crystal	symmetry	case	method	range of ⁵⁷Fe Mössbauer isomer shifts across sites [mm/s]	QS of ⁵⁷Fe [mm/s]
Sr4Fe4O11	P4/mmm	element: Fe	r2SCAN	0.47	1.08
cubic TiNbFe4	F-43m, no. 216	element: Fe	r2SCAN	0.00	0.88
monoclinic CsFeSe2	C2/c, no. 15	element: Fe	r2SCAN+rVV10	0.00	0.21
orthorhombic Co3FeO4	I222, no. 23	element: Fe	r2SCAN	0.00	2.53
tetragonal ThFe2Si2	I4/mmm, no. 139	element: Fe	r2SCAN	0.00	0.27
Fe9O10	P-1	element: Fe	r2SCAN	0.32	1.84